DFT results

1. tetragonal BGaP$_2$ [P$\bar{4}$m2]: PET-OMAD-S (machine-learned potential) second-order elastic constant C$_{44}$ 86.61 GPa, Hill-averaged Poisson ratio 0.245, Vickers hardness (empirical model) 10.63 GPa, longitudinal sound velocity v$_l$ (polycrystalline) 7.372 km/s, polycrystalline shear wave velocity 4.283 km/s, θ$_D$^el 568.6 K